When the (010) surface of MnCoP in Pnma (5.2 Å film) is calculated with SevenNet-l3i5 (machine-learned potential), the surface formation energy is 1.9 J/m^2.

We ran PBE on ordered SnPtS1.5Se1.5Te in Pm (remark: doubtful: it includes the strain energy of another functional's geometry) and found that its enthalpy of mixing ΔH_mix from the Pm end members Pt4S3Se3Te2 and Sn4S3Se3Te2 is -30.32 meV/atom.

When V substituting for Sn (site 2 of 2) in HfSn3O8 in C222 (1 in 12) is calculated with r²SCAN, the substitutional energy is -1.9 eV.

When a (11-20)-oriented surface of MoSiC2 in P63mc (7.7 Å slab) is calculated with PET-MAD-S 1.6 (machine-learned potential), the surface formation energy is 2.0 J/m^2.

We ran PBEsol on a (100)-oriented surface of LaCuOS in P4/nmm (5.9 Å slab) and found that its surface formation energy is 0.9 J/m^2.

When a neutral missing O atom (next to 2 Ge and 1 Sn) in ordered Sn0.5Ge0.5O2 in Pnc2 (supercell size: 24 atoms) is calculated with PBE, the theoretical maximum bandgap in the neighbourhood of the Fermi energy is 1.204 eV and the theoretical HOMO-LUMO gap is 1.204 eV.

We ran LDA on a neutral Sn-on-Si antisite defect (next to 2 Si and 2 Sn) in Sn6Ge3Si5 in P1 (supercell size: 28 atoms) and found that its electronic DOS in a window of about ±0.4 eV centered on the Fermi energy is 0.097 states/eV per atom.

When CaNiZnP2 (calcium nickel zinc phosphide) in I-4m2 is calculated with PBEsol, the electronic DOS in a window of about ±0.2 eV centered on the Fermi energy is 0.453 states/eV per atom.